compound  symmetry  system  functional  remark  result
α-alumina  -  Ca(Al)–C(Al) complex, charge -1, spin 1/2, about C1 symmetry, nucleus: O with 1 C at 1.34 Å, 2 Al at 1.89 to 2.10 Å and 1 Ca at 2.11 Å, 1.34 Å from the atom with the most spin  r2SCAN on HSE06 geometries  -  quadrupole coupling eQVzz/h of ¹⁷O -8.82 MHz; net spin on the atom (in its Voronoi cell) 0.067 electrons
formation of Ga(CH3CH)(C2H5)2 and HCl from Ga(C2H5)3 and a free Cl atom via gas-phase abstraction  -  -  r2SCAN-D4//ωB97X-D3(BJ)  the same calculation in ωB97M-V missed its lab check on activation energies; the saddle lies below the separated products  activation enthalpy at 298 K (from separated reactants, doublet path) -92.0 kJ/mol
perovskite (BaZrO3)_8 containing 1 substitutional Ge at Zr positions  -  stress-free, space group Pm-3m, pseudocubic axes a ≤ b ≤ c  PBEsol on r2SCAN+rVV10 geometries  not checked against measurements; its symmetry isn't settled  mean Born effective charge of Ge along a 4.88 e; mean Born effective charge of Ge along b 4.88 e; mean Born effective charge of Ge along c 4.88 e; mean Born effective charge of O along a -2.89 e; mean Born effective charge of O along b -2.89 e; mean Born effective charge of O along c -2.89 e
zinc-blende GaSb  F-43m  Rh on Ga's site  r2SCAN+rVV10  the spin is unsure  unpaired electrons (charge -1) 1; local moment on the Rh atom (charge -1, in its PAW sphere) 0.42 μB
the gas-phase dissociative electron attachment e⁻ + Pd(OH)(hfac) → Pd(OH) + hfac⁻  -  hfac: hexafluoroacetylacetonato  B2GP-PLYP-D3(BJ)//ωB97X-D3(BJ)  not checked against measurements  thermochemical threshold energy at 0 K -0.98 eV
fcc nickel  -  vacancy-assisted diffusion of substitutional Ag on Ni sites, path: the lowest for long-range travel  PBEsol  the same calculation in RPBE missed its lab check  lowest principal value of the saddle's elastic dipole less the ground state's orientation average (positive if it expands the crystal) -2.1 eV; middle principal value of the saddle's elastic dipole less the ground state's orientation average (positive if it expands the crystal) 0.7 eV; highest principal value of the saddle's elastic dipole less the ground state's orientation average (positive if it expands the crystal) 8.5 eV
six-coordinate site of α-AlF3(01-12)  -  reaction AlI* + 2 F* → Al vacancy + AlF2I(g) at a top Al atom (originally bonded to 6 F), lateral cell area of 1.92 nm²  ωB97M-V//r2SCAN+rVV10  not checked against measurements  desorption energy of the etch product 5.39 eV
amorphous Ga-Zn-O with Ga:Zn = 1:5  -  O atom (bonded to 4 Zn at 1.94 to 2.16 Å), no defects, quench #6  LAK on r2SCAN geometries  such values missed their lab check; a learned potential made the glass  quadrupole coupling C_Q of ¹⁷O 3.39 MHz